DFT results

At the DD-r2SCANH level, CdCs2Te2 (space group Ibam, orthorhombic) shows a computed band-gap energy of 3.43 eV.
At the PET-MAD-S 1.6 (machine-learned potential) level, a (010) slab of avogadrite (potassium borofluoride) (space group Pnma, orthorhombic) (film thickness 8.2 Å) shows a surface energy of 0.24 J m-2.